- shorted metal-insulator-metal capacitor with MoSi₂(110) electrodes and a wurtzite Al₀.₈₆B₀.₁₄N(0001) dielectric, 8 cation planes thick, ordered alloy with zigzag chains of the rarer cation, tetragonal MoSi2 strained to fit the film, abrupt single-domain model: TASK on r2SCAN+rVV10 geometries (remark: the same calculation in r2SCAN+rVV10 missed its lab check; an electrode reconstructed; includes any change in the interface's bonding) change in electron barrier height on polarisation reversal (pointing away from the electrode minus towards it) 0.42 eV
- amorphous SiO2 with 4.1 F per nm², ligand transfer F* + AlCl3 → Cl* + AlFCl2, which hands Cl to a top Si atom (originally bonded to 3 O and 1 F), 1.45 nm² cell: transition-state theory on r2SCAN+rVV10 (remark: this method missed its lab check on barriers; a higher saddle may lie on the way; one patch of a glass that a learned potential made; the products lie above the transition state; the surface is metastable, as it has a lower form) log10 of the reaction rate per free site (s⁻¹) from the gas at 1 Torr and 150 °C -2.0, log10 of the reaction rate per free site (s⁻¹) from the gas at 1 Torr and 250 °C -1.4, log10 of the reaction rate per free site (s⁻¹) from the gas at 1 Torr and 350 °C -1.1, base-10 logarithm of the forward rate constant in s⁻¹ at 150 °C, with the adsorbed state as the initial state -0.3, base-10 logarithm of the forward rate constant in s⁻¹ at 250 °C, with the adsorbed state as the initial state 2.1, base-10 logarithm of the forward rate constant in s⁻¹ at 350 °C, with the adsorbed state as the initial state 3.7
- zincblende CdTe in No. 216, W at the Cd position, global-minimum configuration found for each charge state: HSE06 (remark: not checked against measurements) E(+1/0) - E_VBM 1.24 eV, shift per unit pressure of the (+1/0) defect level measured from the valence band edge, ET − EV -23 meV/GPa, pressure coefficient of the (+1/0) transition level relative to the conduction band, as depth below the CBM 109 meV/GPa
- bare Ir(111), ordered monolayer of the phosphonic acid C11H25O3P (R-PO(OH)2 → RPO3H* + ½ H2, R = undecyl), 5.24 molecules per nm², 1 per cell: BEEF-vdW on rev-vdW-DF2 geometries (remark: not checked against measurements) bare-surface work function Φ0 5.72 eV
- short-circuited Pd/PbZr₀.₅Ti₀.₅O₃/Pd heterostructure (tetragonal P4mm film, all layers (001)-oriented), 16 cation planes thick, ending in (Zr,Ti)O2 below and PbO above, ordered alloy, fcc Pd strained to fit the film, single domain, polarized away from the top interface: HSE06 band edges on the r2SCAN+rVV10 line-up (remark: this method missed its lab check; an interface reacted) electron injection barrier at the electrode from which the polarization points away 2.01 eV, n-type Schottky barrier with polarisation pointing towards the interface 0.83 eV, φBp at the interface where P points from the electrode into the film 1.53 eV, hole Schottky barrier height with polarization pointing toward the interface 2.71 eV
- sellaite (MgF₂), Pb at the Mg position: HSE06 d_min(Pb–F), q = +2 2.04 Å, lead displacement from the lattice site in the +2 charge state 0.00 Å, d_min(Pb–F), q = +1 2.17 Å, lead displacement from the lattice site in the +1 charge state 0.02 Å, d_min(Pb–F), q = 0 2.28 Å, lead displacement from the lattice site in the 0 charge state 0.21 Å
- Cu in No. 225, substitutional Ag-P pair (both on Cu sites), cell with 108 lattice sites, actual separation 4.38 Å, nominal site separation 4.37 Å, 2 mutual host neighbours: r2SCAN (remark: this method missed its lab check on indium's pairs in Cu and Ag) binding energy Eb (positive values indicate an attractive interaction) 0.000 eV
- MoN in No. 62, interstitial O atom, kick-out configuration with O on the N site, in equilibrium with 1 bar O₂, provided no compound precipitates: RPBE on rescaled r2SCAN geometries (remark: not checked against measurements; the defect's cell may have distorted, which slightly raises its energy; the lowest interstitial has a host atom off its site, which may take a high barrier to reach; in the undisturbed crystal it would dissolve less, bind to vacancies much more strongly and perhaps move faster) log₁₀ ceq (dissolved O atoms per host atom, T = 100 °C) -22.7, log₁₀ ceq (dissolved O atoms per host atom, T = 400 °C) -14.6, log₁₀ ceq (dissolved O atoms per host atom, T = 800 °C) -10.7
- amorphous Ga2O3, O atom (bonded to 3 Ga at 1.81 to 2.05 Å) (the higher in coupling of 2 such), defect-free, quenched sample 8: r2SCAN (remark: such values missed their lab check; a learned potential made the glass) oxygen-17 quadrupolar coupling C_Q 5.37 MHz, EFG asymmetry parameter η 0.37
- an interstitial H2 molecule in amorphous In-Ga-Zn oxide (In:Ga:Zn = 4:2:3), mean over sites beside voids: r2SCAN + transition-state theory (remark: a learned potential made the glass; not checked against measurements) log10 of the lowest-barrier hop rate per second for H₂ migration, charge 0, at 100 °C -5.7, log10 of the lowest-barrier hop rate per second for H₂ migration, charge 0, at 250 °C -0.5, log10 of the lowest-barrier hop rate per second for H₂ migration, charge 0, at 400 °C 2.4
- interstitial H near the interface of HfO2/SiO2 on Si(110), 6.5 Å into the Si from interface 1, the upper (110) face of Si against SiO2, bonded to 2 Si at charge +1, bonded to 1 Si at charge -1: HSE06 (remark: one site in one model; a metastable level; this method missed its lab check) ε_vert(+1→0) − EV(Si) 1.06 eV, ionic relaxation energy in charge state 0 after a vertical transition from charge state +1 0.07 eV, ε_vert(0→+1) − EV(Si) 0.91 eV, ionic relaxation energy in charge state +1 after a vertical transition from charge state 0 0.08 eV, ΔQ between the relaxed geometries of charge states +1 and 0 1.1 amu^½ Å
- In-Ga-O in the amorphous phase (In:Ga at. ratio 1:2), O atom (neighbours Ga at 1.92 Å (which has 4 O), Ga at 1.95 Å (4 O), Ga at 2.03 Å (5 O), In at 2.59 Å (6 O); 3.77 Å from the defect) at interstitial H (charge -1; as H on metal; nearest metals Ga at 1.5 Å, In at 2.7 Å, Ga at 2.8 Å, Ga at 3.5 Å and Ga at 3.6 Å): LAK on r2SCAN geometries (remark: such values missed their lab check; a learned potential made the glass; usually not the lowest form at this charge; includes a lasting rearrangement of the glass) oxygen-17 quadrupolar coupling C_Q 3.65 MHz, EFG asymmetry parameter η 0.64
- bare Pt(111), ordered monolayer of the thiol C7H8S (R-SH → RS* + ½ H2, R = benzyl), 4.28 molecules per nm², 2 per cell: rev-vdW-DF2 (remark: not checked against measurements) per-molecule reaction energy ΔEr (from the uncoated surface and gaseous reactant, ΔEr < 0 favorable) -1.90 eV, reaction energy per unit area relative to the uncoated surface and gas-phase molecules (negative = favorable) -8.1 eV/nm², bare-surface work function Φ0 5.99 eV
- Si-Ge bond oxidation by H₂O₂ + HCl in water (SiGe, cluster model SiH(OH)₂-GeH₃), 3 more explicit waters, c(etchant) = 1 mol/L, etchant preassembled, oxidation in multiple steps: ωB97M-V/C-PCM//B3LYP-D4 (remark: this method missed its lab check; the change with temperature is unreliable; ωB97M-V's barriers for Ge and SiGe are far above those from measured etch rates) log10(k_Eyring/s⁻¹) per bond at 80 °C with 1 mol/L pre-associated etchant -0.2
- HfO₂ in No. 29, La at the Hf position complexed with Y at the Hf position, charge -1, spin 1/2, about C1 symmetry, nucleus: O with 3 Hf at 2.11 to 2.24 Å and 1 La at 2.43 Å, 4.59 Å from the atom with the most spin: HSE06 (remark: this charge is never the stable one; the electron may be partly the host's own) ¹⁷O principal hyperfine coupling constant (smallest in magnitude) -0.87 MHz, ¹⁷O principal hyperfine coupling constant (middle by magnitude) -0.90 MHz, largest-magnitude principal value of the ¹⁷O hyperfine tensor -8.68 MHz, core correction A1c to the ¹⁷O Fermi-contact hyperfine coupling 2.15 MHz
- gaseous SiH3(nBu), name: butylsilane: G0W0@ωB97X-D3(BJ)//ωB97X-D3(BJ) (remark: not checked against measurements) electron binding energy of occupied level 12, numbered downward from the highest with degenerate levels taken together 20.9 eV, electron binding energy of occupied level 13, numbered downward from the highest with degenerate levels taken together 23.4 eV, electron binding energy of occupied level 14, numbered downward from the highest with degenerate levels taken together 25.3 eV